First-principles data

Task: estimate the HSE result for a Cu dopant on a Zn site adjacent to interstitial H in wurtzite ZnO [P6₃mc, no. 186] (charge +1, spin 1/2, about Cs symmetry, nucleus: H with 1 O at 0.96 Å and 1 Cu at 1.99 Å, part of the defect, 1.99 Å from the atom with the most spin).
Answer: ¹H Fermi contact coupling 0.99 MHz, ¹H dipolar hyperfine coupling T (A∥ = a_iso + 2T) 5.92 MHz, Voronoi spin population of the atom -0.008 electrons and N_p↑ − N_p↓ in the atom's PAW sphere -0.001 electrons

Q: What does DD-PBE0 on HSE06 geometries give for a C dopant on a N site adjacent to interstitial H in wurtzite AlN [P6₃mc, no. 186] (charge -1, spin 1/2, about Cs symmetry, nucleus: H with 1 C at 1.76 Å and 1 Al at 1.80 Å, part of the defect and with the most spin) (remark: this charge is never the stable one)?
A: The ¹H Fermi contact coupling is 697 MHz, the ¹H dipolar hyperfine coupling T (A∥ = a_iso + 2T) is 6.09 MHz and the Voronoi spin population of the atom is 0.393 electrons.

Q: What does PBEsol on HSE06 geometries give for a F dopant on an O site adjacent to interstitial H in monoclinic HfO₂ (charge +1, spin 1/2, on the O site with 3 Hf at a mean 2.08 Å, about C1 symmetry, nucleus: H with 1 O at 0.98 Å and 1 Hf at 2.34 Å, part of the defect, 2.34 Å from the atom with the most spin) (remark: this charge is never the stable one)?
A: The ¹H Fermi contact coupling is 6.04 MHz, the ¹H dipolar hyperfine coupling T (A∥ = a_iso + 2T) is 1.71 MHz and the Voronoi spin population of the atom is 0.011 electrons.

Q: What does r2SCAN on HSE06 geometries give for a single vacancy adjacent to interstitial H in cubic diamond (C) (charge -2, spin 1/2, about Cs symmetry, nucleus: H with 1 C at 1.10 Å, part of the defect, 1.96 Å from the atom with the most spin)?
A: The ¹H Fermi contact coupling is 2.02 MHz, the ¹H dipolar hyperfine coupling T (A∥ = a_iso + 2T) is -7.10 MHz and the Voronoi spin population of the atom is 0.042 electrons.

Task: estimate the PBEsol on HSE06 geometries result for a P dopant on a Si site adjacent to interstitial H in β-Si₃N₄ [P6₃/m, no. 176] (charge +1, spin 1/2, about C1 symmetry, nucleus: H with 5 N at 2.41 to 2.75 Å and 3 Si at 2.66 to 2.70 Å, part of the defect and with the most spin) (remark: this charge is never the stable one).
Answer: ¹H Fermi contact coupling 1255 MHz, ¹H dipolar hyperfine coupling T (A∥ = a_iso + 2T) 0.95 MHz and Voronoi spin population of the atom 0.768 electrons

Task: estimate the PBEsol on HSE06 geometries result for interstitial F adjacent to interstitial H in alpha-quartz SiO₂ (charge +1, spin 1/2, about C1 symmetry, nucleus: H with 1 O at 1.01 Å, part of the defect, 4.11 Å from the atom with the most spin) (remark: HSE06, which gave the structure, may spread the hole too far).
Answer: ¹H Fermi contact coupling 1.83 MHz, ¹H dipolar hyperfine coupling T (A∥ = a_iso + 2T) 1.08 MHz and Voronoi spin population of the atom 0.001 electrons

Task: estimate the PBEsol on HSE06 geometries result for interstitial H next to interstitial O in 4H-SiC [P63mc] (4H polytype, charge 0, spin 1/2, about C1 symmetry, nucleus: H with 1 C at 1.09 Å, part of the defect, 2.24 Å from the atom with the most spin) (remark: this charge is never the stable one).
Answer: ¹H Fermi contact coupling -0.94 MHz, ¹H dipolar hyperfine coupling T (A∥ = a_iso + 2T) 1.25 MHz and Voronoi spin population of the atom 0.010 electrons

Task: estimate the r2SCAN on HSE06 geometries result for interstitial H in rutile (TiO₂) (charge 0, spin 1/2, about C1 symmetry, nucleus: H with 1 O at 0.98 Å and 1 Ti at 2.39 Å, part of the defect, 2.5 Å from the atom with the most spin).
Answer: ¹H Fermi contact coupling 0.02 MHz, ¹H dipolar hyperfine coupling T (A∥ = a_iso + 2T) 2.57 MHz and Voronoi spin population of the atom 0.001 electrons

Q: What does DD-PBE0 on HSE06 geometries give for interstitial H next to interstitial H in monoclinic ZrO2 [P21/c] (charge -1, spin 1/2, about C1 symmetry, nucleus: H with 2 Zr at 1.92 to 2.07 Å and 2 O at 2.17 Å, part of the defect, 3.63 Å from the atom with the most spin) (remark: this charge is never the stable one)?
A: The ¹H Fermi contact coupling is -1.07 MHz, the ¹H dipolar hyperfine coupling T (A∥ = a_iso + 2T) is 1.00 MHz and the Voronoi spin population of the atom is 0.002 electrons.

Q: What does r2SCAN on HSE06 geometries give for a F dopant on an O site adjacent to interstitial H in sinoite (Si₂N₂O) (charge -1, spin 1/2, about Cs symmetry, nucleus: H with 2 Si at 1.76 to 1.77 Å, part of the defect, 1.76 Å from the atom with the most spin) (remark: this charge is never the stable one)?
A: The ¹H Fermi contact coupling is 272 MHz, the ¹H dipolar hyperfine coupling T (A∥ = a_iso + 2T) is 3.35 MHz and the Voronoi spin population of the atom is 0.187 electrons.

Task: estimate the DD-PBE0 on HSE06 geometries result for interstitial H adjacent to interstitial H in hexagonal BN (at the measured lattice, charge +1, spin 1/2, about Cs symmetry, nucleus: H with 1 N at 1.03 Å, part of the defect, 3.1 Å from the atom with the most spin) (remark: this charge is never the stable one).
Answer: ¹H Fermi contact coupling 21.9 MHz, ¹H dipolar hyperfine coupling T (A∥ = a_iso + 2T) 1.90 MHz and Voronoi spin population of the atom 0.012 electrons

Task: estimate the HSE result for the Si vacancy adjacent to interstitial H in zinc-blende Si₀.₅Ge₀.₅ [F4̄3m, no. 216] (an ordered alloy, charge 0, spin 1/2, about Cs symmetry, nucleus: H with 1 Ge at 1.54 Å, part of the defect, 2.82 Å from the atom with the most spin).
Answer: ¹H Fermi contact coupling 0.10 MHz, ¹H dipolar hyperfine coupling T (A∥ = a_iso + 2T) 3.19 MHz and Voronoi spin population of the atom 0.043 electrons

Task: estimate the r2SCAN on HSE06 geometries result for Ge on Al's site next to interstitial H in α-Al2O3 [R-3c] (charge -1, spin 1/2, about C3 symmetry, nucleus: H with 1 Ge at 1.48 Å and 1 Al at 1.84 Å, part of the defect, 1.48 Å from the atom with the most spin).
Answer: ¹H Fermi contact coupling 144 MHz, ¹H dipolar hyperfine coupling T (A∥ = a_iso + 2T) 2.81 MHz and Voronoi spin population of the atom 0.061 electrons

Q: What does DD-PBE0 on HSE06 geometries give for a single vacancy adjacent to interstitial H in c-Si (charge -1, spin 1, about C3v symmetry, nucleus: H with 1 Si at 1.48 Å, part of the defect, 2.72 Å from the atom with the most spin) (remark: the ground state is unsure)?
A: The ¹H Fermi contact coupling is -1.52 MHz, the ¹H dipolar hyperfine coupling T (A∥ = a_iso + 2T) is 0.46 MHz and the Voronoi spin population of the atom is 0.086 electrons.

Task: estimate the r2SCAN on HSE06 geometries result for interstitial H in wurtzite GaN [P63mc] (charge 0, spin 1/2, about C3v symmetry, nucleus: H with 3 Ga at 2.05 Å and 3 N at 2.14 Å, part of the defect and with the most spin) (remark: this charge is never the stable one).
Answer: ¹H Fermi contact coupling 1185 MHz, ¹H dipolar hyperfine coupling T (A∥ = a_iso + 2T) 0.76 MHz and Voronoi spin population of the atom 0.551 electrons